Computed values

Compound & Space group & System & Method & Remark & Result \\
\hline
SrPd$_2$Sb & Pnma, No. 62 & - & r2SCAN+SOC & doubtful: it includes the strain energy of another functional's geometry & formation energy -0.84 eV/atom \\
Ba3Sc2O7 & I4/mmm & neutral Li interstitial, 60-atom cell & r²SCAN & doubtful: a missing or small moment may come from starting with too little spin, or none & density of electronic states g(E) within roughly 0.4 eV on either side of the Fermi level 0.908 states/eV per atom \\
YAgSeTe & Cmm2 & neutral Ag-on-Y antisite (next to 4 Se and 2 Te), 32-atom cell, from the pure elements & r2SCAN+SOC & doubtful: it includes the strain energy of another functional's geometry & energy of formation 5.92 eV \\
BaSrTaNbO$_6$ & F$\bar{4}$3m, No. 216 & - & r²SCAN & doubtful: two programs disagree under PBEsol & power reflection coefficient at 589 nm 28.91 %; index of refraction at 589 nm 0.456; Im(ñ) at 589 nm 0.667; Im(ñ) at 193 nm 1.074 \\